Calculated properties

| Compound | Case | Theory | Remark | Result |
|---|---|---|---|---|
| β-Si3N4(0001) termination carrying 6.0 OH + 6.0 NH per nm² | C atom (in C12H33HfN4; bonded to 2 H, N and C; one of 4 alike) of reacted Hf(NEtMe)4 (turned into C12H33HfN4 (with H from the slab, on O)), coverage 0.67 per nm² | r2SCAN+rVV10 | the surface is metastable, as it has a lower form; other products may be lower | shortest C–H bond length 1.09 Å; longest C–H bond length 1.10 Å; C–N bond length 1.46 Å; C–C bond length 1.53 Å; vertical position with respect to the top non-H surface atom prior to adsorption 4.0 Å |
| hydroxylated (-111) surface of monoclinic ZrO2 with 4.5 bridging OH groups per nm² | C atom (in C2H6NZr; bonded to 3 H and N; one of 2 alike) of the adsorbed product of the step O-H* + (O)2Zr(NMe2)2* → (O)3Zr(NMe2)* + HNMe2 (earlier: Zr(NMe2)4 binds at O-H and loses NMe2 as HNMe2, then the grafted group loses NMe2 as HNMe2 to another O-H), coverage 0.75 per nm² | r2SCAN+rVV10 | the product may have lower forms | shortest C–H bond length 1.09 Å; longest C–H bond length 1.10 Å; C–N bond length 1.44 Å; vertical position with respect to the top non-H surface atom prior to adsorption 4.0 Å |
| (-111)-oriented monoclinic HfO2 after surface hydroxylation (2.3 × 10¹⁴ terminal and 2.3 × 10¹⁴ bridging OH groups/cm²) | C atom (in C4H12GaN2; bonded to 3 H and N; one of 4 alike) of the adsorbed product of the step O-H* + Ga(NMe2)3 → O-Ga(NMe2)2* + HNMe2, coverage 0.76 per nm² | r2SCAN+rVV10 | the product may have lower forms | shortest C–H bond length 1.09 Å; longest C–H bond length 1.10 Å; C–N bond length 1.48 Å; vertical position with respect to the top non-H surface atom prior to adsorption 1.2 Å |
| clean Ir(111) | C atom (bonded to 3 H and Al; C-Al 1.98 Å) of intact adsorbed AlHMe2, coverage 0.98 per nm² | r2SCAN+rVV10 | at best metastable, as a reacted form is lower | shortest C–H bond length 1.09 Å; longest C–H bond length 1.13 Å; vertical position with respect to the top non-H surface atom prior to adsorption 2.7 Å |